Simulation summary

With rev-vdW-DF2, we obtain for Ir2ZnSi2(0001) (P-3m1, No. 164) (d_slab = 5.5 Å) (remark: doubtful: it includes the strain energy of another functional's geometry) a surface energy of 1.42 J/m2.
Calculations on the neutral Ta self-interstitial in half-Heusler TaRuSb (relative to the pure elements, supercell of 24 atoms) with DFT-r2SCAN yield a defect formation energy of 2.98 eV.
With DFT-PBEsol, we obtain for the (001) surface of Ti3CN2 (Immm) (13.5 Å film) a density of states within about 0.2 eV of the Fermi level of 0.388 states/eV per atom.
Calculations on the (0001) surface of heazlewoodite (nickel subsulfide) (d_slab = 7.0 Å) with DFT-PBEsol yield a mean distance to the nearest neighbour of 2.187 Å, a distance between the film's outermost nuclei of 5.939 Å and a shortest distance between two atoms of 2.151 Å.